First-principles data

At the HSE06 level, LaCuOS (P4/nmm) shows a net moment of 0.0 μB/atom.

According to r2SCAN+rVV10, BiSb3 (R-3m) has a net moment of 0.0 μB/atom.

At the r2SCAN level, TiGe53 (F-43m) shows a net moment of 0.0 μB/atom.

At the r2SCAN level, NiPtGa (C2/m) shows a net moment of 0.0 μB/atom.

At the r2SCAN+rVV10 level, La2Ag2Sn3 (Cmcm) shows a net moment of 0.0 μB/atom.

At the r2SCAN+rVV10 level, PrIrCl (P-3m1) (remark: 4f moments left out) shows a net moment of 0.0 μB/atom.

At the r2SCAN+rVV10 level, hexagonal GaTe shows a net moment of 0.0 μB/atom.

At the r2SCAN+rVV10 level, HoFeI (R-3m) (remark: 4f moments left out; the magnetic order is undecided) shows a net moment of 0.4 μB/atom.

According to r2SCAN, La35ScMo6O72 (P1) has a net moment of 0.0 μB/atom.

According to r2SCAN, Ag24NiSb7O32 (C2) (remark: the magnetic order is undecided) has a net moment of 0.0 μB/atom.

At the r2SCAN level, CaPd4P2 (P42/mnm) shows a net moment of 0.0 μB/atom.

According to r2SCAN, chalcopyrite CuInSe2 has a net moment of 0.0 μB/atom.

At the r2SCAN+rVV10 level, CaSn3S4 (Pm) shows a net moment of 0.0 μB/atom.

At the optB86b-vdW level, InSbTe4 (C2/m) shows a net moment of 0.0 μB/atom.

At the PBEsol level, Y2PtGe (P21/m) shows a net moment of 0.0 μB/atom.

According to revTPSS, RbFe2P2 (I4/mmm) (remark: the magnetic order is undecided) has a net moment of 0.2 μB/atom.